{"compound": "tetragonal Hf₃CN₂", "space_group": "I4/mmm", "system": "neutral N on the C site (N_C), calculated in a cell of 30 atoms", "method": "PW91", "density of electronic states g(E) within roughly 0.4 eV on either side of the Fermi level [states/eV per atom]": 0.239}
{"compound": "β-nickel monoaluminide", "system": "neutral N interstitial defect (Nᵢ), calculated in a cell of 32 atoms", "method": "optB86b-vdW", "density of electronic states g(E) within roughly 0.4 eV on either side of the Fermi level [states/eV per atom]": 0.392}
{"compound": "Sn2SSeTe2", "space_group": "P3m1", "method": "LDA (VWN)", "density of electronic states g(E) within roughly 0.4 eV on either side of the Fermi level [states/eV per atom]": 0.410}
{"compound": "Ga3P2Sb", "space_group": "P3m1", "system": "neutral Cu interstitial, 24-atom cell", "method": "GGA-PBE", "remark": "doubtful", "density of electronic states g(E) within roughly 0.4 eV on either side of the Fermi level [states/eV per atom]": 0.160}